Calculated properties

When U2ReOs (Pmm2) is calculated with DFT (r2SCAN), the ΔH_f is 0.01 eV atom⁻¹.
We ran DFT-PBE on TlAuPSe3 (#12) and found that its ΔH_f is -0.22 eV atom⁻¹.
We ran DFT (r2SCAN) on Zr2Co2In (#127) (no spin) and found that its ΔH_f is -0.27 eV atom⁻¹.
When ScInTe3 (#70) is calculated with DFT (r2SCAN), the ΔH_f is -0.86 eV atom⁻¹.
When Cs3MnI5 (#140) is calculated with r2SCAN+U+rVV10, the ΔH_f is -1.50 eV atom⁻¹.
We ran DFT-PBE on RbPF6 (R-3) and found that its ΔH_f is -2.78 eV atom⁻¹.
We ran DFT-PBE on CaNb2B6 (P6/mmm) and found that its ΔH_f is -0.58 eV atom⁻¹.
When ZnMnO2 (#33) is calculated with r2SCAN+U, the ΔH_f is -1.83 eV atom⁻¹.
We ran r2SCAN+rVV10 on Cs3Bi2Cl9 (#160) and found that its ΔH_f is -1.79 eV atom⁻¹.
When Cd3ZnSe4 (#121) is calculated with r2SCAN+rVV10, the ΔH_f is -0.75 eV atom⁻¹.
When CuSi4P3 (#38) is calculated with DFT (r2SCAN), the ΔH_f is -0.18 eV atom⁻¹.
When Rb4MnSe3 (#194) is calculated with DFT (r2SCAN), the ΔH_f is -1.14 eV atom⁻¹.
When Eu2RhPd (#11) is calculated with DFT (r2SCAN), the ΔH_f is -0.53 eV atom⁻¹.
When CrS (#87) is calculated with HSE06+D3, the ΔH_f is -1.12 eV atom⁻¹. As measured, CrS (phase not stated) has a formation enthalpy of -150.5 kJ/mol (298.15 K).
We ran r2SCAN+rVV10 on Pt2AgAu (R-3m) and found that its ΔH_f is -0.03 eV atom⁻¹.
We ran DFT (r2SCAN) on Fe9Ge3O16 (C2) and found that its ΔH_f is -1.58 eV atom⁻¹.